Computed values

According to v2-sregTM, 4H-ZnS (space group P63mc) (+0.5% biaxial strain in the (11-20) plane) has a lowest photon energy hν with α ≥ 10 μm⁻¹ of 3.793 eV, a reflectivity at 589 nm of 20.11 %, a RI at 589 nm of 2.626, a 589 nm extinction coefficient of 0.001, a RI at 193 nm of 2.372 and a 193 nm extinction coefficient of 2.128. In the lab, unstrained ZnS (phase not stated) shows a refractive index of 2.4 (approximate).
According to DFT-r2SCAN, Ba3Lu2O6 (space group I4/mmm) has a lowest photon energy hν with α ≥ 10 μm⁻¹ of 4.316 eV, a reflectivity at 589 nm of 12.16 %, a RI at 589 nm of 2.071, a 589 nm extinction coefficient of 0.000, a RI at 193 nm of 2.408 and a 193 nm extinction coefficient of 0.817.
According to DFT-HSE06, SnGe2SiS8 (space group P-4) has a lowest photon energy hν with α ≥ 10 μm⁻¹ of 3.830 eV, a reflectivity at 589 nm of 19.24 %, a RI at 589 nm of 2.563, a 589 nm extinction coefficient of 0.000, a RI at 193 nm of 2.804 and a 193 nm extinction coefficient of 1.983.
At the B1WC level, PbCu2SiTe4 (space group I222) (on the lattice of BaCu2SiTe4) shows a lowest photon energy hν with α ≥ 10 μm⁻¹ of 2.127 eV, a reflectivity at 589 nm of 37.46 %, a RI at 589 nm of 4.108, a 589 nm extinction coefficient of 0.428, a RI at 193 nm of 1.436 and a 193 nm extinction coefficient of 2.068.
According to DFT-PBEsol, chalcopyrite MgSiP2 (space group I-42d) (-0.5% uniaxial strain along [100]) has a lowest photon energy hν with α ≥ 10 μm⁻¹ of 2.650 eV, a reflectivity at 589 nm of 32.73 %, a RI at 589 nm of 3.674, a 589 nm extinction coefficient of 0.048, a RI at 193 nm of 1.476 and a 193 nm extinction coefficient of 2.604.
According to revM11, SrN6 (space group P21/m) has a lowest photon energy hν with α ≥ 10 μm⁻¹ of 10.71 eV, a reflectivity at 589 nm of 5.791 %, a RI at 589 nm of 1.634, a 589 nm extinction coefficient of 0.000, a RI at 193 nm of 1.754 and a 193 nm extinction coefficient of 0.000.
At the r2SCAN+D3(BJ) level, montroydite (HgO) (-0.8% uniaxial strain along [010]) shows a lowest photon energy hν with α ≥ 10 μm⁻¹ of 2.830 eV, a reflectivity at 589 nm of 21.60 %, a RI at 589 nm of 2.711, a 589 nm extinction coefficient of 0.245, a RI at 193 nm of 1.821 and a 193 nm extinction coefficient of 1.086. When unstrained HgO (yellow, Pnma) is measured, the refractive index is 2.37.
According to GW (G0W0@PBEsol), Sn2O3H2 (space group R-3) has a lowest photon energy hν with α ≥ 10 μm⁻¹ of 5.333 eV, a reflectivity at 589 nm of 9.027 %, a RI at 589 nm of 1.859, a 589 nm extinction coefficient of 0.000, a RI at 193 nm of 2.275 and a 193 nm extinction coefficient of 0.340.
At the TASK level, BaAl2TiO6 (space group R-3) shows a lowest photon energy hν with α ≥ 10 μm⁻¹ of 4.463 eV, a reflectivity at 589 nm of 8.358 %, a RI at 589 nm of 1.813, a 589 nm extinction coefficient of 0.000, a RI at 193 nm of 1.839 and a 193 nm extinction coefficient of 0.344.
According to PBE0, Cu2BiAlSe4 (space group I-42m) has a lowest photon energy hν with α ≥ 10 μm⁻¹ of 2.909 eV, a reflectivity at 589 nm of 26.06 %, a RI at 589 nm of 3.086, a 589 nm extinction coefficient of 0.002, a RI at 193 nm of 2.554 and a 193 nm extinction coefficient of 1.982.
According to mTASK, SnGe2Br6 (space group C2/m) has a lowest photon energy hν with α ≥ 10 μm⁻¹ of 4.106 eV, a reflectivity at 589 nm of 15.42 %, a RI at 589 nm of 2.293, a 589 nm extinction coefficient of 0.000, a RI at 193 nm of 2.240 and a 193 nm extinction coefficient of 1.835.
According to DFT-PBEsol, ordered Ti0.5Zr0.5O2 (space group C2/m) (-1.5% uniaxial strain along [001]) has a lowest photon energy hν with α ≥ 10 μm⁻¹ of 3.445 eV, a reflectivity at 589 nm of 18.03 %, a RI at 589 nm of 2.476, a 589 nm extinction coefficient of 0.000, a RI at 193 nm of 2.055 and a 193 nm extinction coefficient of 1.124. When Ti0.5Zr0.5O2 (Pbcn) is measured, the refractive index is 2.2 (film, at 500 nm).
At the r2SCAN+D3(BJ) level, RuO4 (space group C2/c) (-0.75% uniaxial strain along [100]) shows a lowest photon energy hν with α ≥ 10 μm⁻¹ of 2.796 eV, a reflectivity at 589 nm of 23.34 %, a RI at 589 nm of 2.869, a 589 nm extinction coefficient of 0.000, a RI at 193 nm of 1.756 and a 193 nm extinction coefficient of 1.476.
At the mTASK level, 4H-SnS2 (-2% uniaxial strain along [11-20]) shows a lowest photon energy hν with α ≥ 10 μm⁻¹ of 4.125 eV, a reflectivity at 589 nm of 17.93 %, a RI at 589 nm of 2.469, a 589 nm extinction coefficient of 0.000, a RI at 193 nm of 2.628 and a 193 nm extinction coefficient of 0.858. In experiments on unstrained SnS2 (P-3m1), the refractive index is 2.16 (at 589 nm, least principal value).
At the mBEEF level, Ni2GeO4 (space group Fd-3m) shows a lowest photon energy hν with α ≥ 10 μm⁻¹ of 2.919 eV, a reflectivity at 589 nm of 15.11 %, a RI at 589 nm of 2.272, a 589 nm extinction coefficient of 0.000, a RI at 193 nm of 1.742 and a 193 nm extinction coefficient of 1.132.
According to B3LYP, 2H beta-GaSe (-1% uniaxial strain along [0001]) has a lowest photon energy hν with α ≥ 10 μm⁻¹ of 3.824 eV, a reflectivity at 589 nm of 22.37 %, a RI at 589 nm of 2.795, a 589 nm extinction coefficient of 0.004, a RI at 193 nm of 2.045 and a 193 nm extinction coefficient of 2.183. Experimentally, unstrained GaSe (phase not stated) has a refractive index of 3 (at 514 nm, coarsely rounded value).
At the HSE06+D3 level, SiCl4 (space group C2/c) shows a lowest photon energy hν with α ≥ 10 μm⁻¹ of 7.910 eV, a reflectivity at 589 nm of 5.256 %, a RI at 589 nm of 1.595, a 589 nm extinction coefficient of 0.000, a RI at 193 nm of 1.799 and a 193 nm extinction coefficient of 0.000.
At the DFT-PBEsol level, LiSeAsS (space group Cm) (+1% biaxial strain in the (100) plane, other dimensions held) shows a lowest photon energy hν with α ≥ 10 μm⁻¹ of 0.625 eV, a reflectivity at 589 nm of 50.93 %, a RI at 589 nm of 2.547, a 589 nm extinction coefficient of 2.860, a RI at 193 nm of 2.066 and a 193 nm extinction coefficient of 1.783.
According to BEEF-vdW, Mg2MoO5 (space group Cmcm) (at 15 GPa) has a lowest photon energy hν with α ≥ 10 μm⁻¹ of 2.976 eV, a reflectivity at 589 nm of 20.30 %, a RI at 589 nm of 2.640, a 589 nm extinction coefficient of 0.007, a RI at 193 nm of 1.369 and a 193 nm extinction coefficient of 0.547.
At the r2SCAN+D3(BJ) level, SeO2 (space group Pmc21) shows a lowest photon energy hν with α ≥ 10 μm⁻¹ of 4.460 eV, a reflectivity at 589 nm of 13.64 %, a RI at 589 nm of 2.171, a 589 nm extinction coefficient of 0.000, a RI at 193 nm of 2.264 and a 193 nm extinction coefficient of 1.367. As measured, SeO2 (P42/mbc) has a refractive index of 1.76 (at 589 nm).
According to B1WC, AgGaSO (space group Pc) (P1 order with 50% unlike pairs) has a lowest photon energy hν with α ≥ 10 μm⁻¹ of 3.115 eV, a reflectivity at 589 nm of 19.46 %, a RI at 589 nm of 2.570, a RI at 193 nm of 2.330 and a 193 nm extinction coefficient of 1.244.
According to LC-ωPBE, KRhGeS4 (space group Imma) has a lowest photon energy hν with α ≥ 10 μm⁻¹ of 5.994 eV, a reflectivity at 589 nm of 16.29 %, a RI at 589 nm of 2.353, a 589 nm extinction coefficient of 0.000, a RI at 193 nm of 3.308 and a 193 nm extinction coefficient of 0.422.
At the DFT-PBEsol level, wolframite NiWO4 (+2% biaxial strain in the (010) plane) shows a lowest photon energy hν with α ≥ 10 μm⁻¹ of 2.290 eV, a reflectivity at 589 nm of 29.12 %, a RI at 589 nm of 3.313, a 589 nm extinction coefficient of 0.309, a RI at 193 nm of 1.735 and a 193 nm extinction coefficient of 1.149.
According to TASK, Pd2Se3 (space group Cmcm) has a lowest photon energy hν with α ≥ 10 μm⁻¹ of 1.415 eV, a reflectivity at 589 nm of 40.98 %, a RI at 589 nm of 3.770, a 589 nm extinction coefficient of 1.672, a RI at 193 nm of 1.655 and a 193 nm extinction coefficient of 1.401.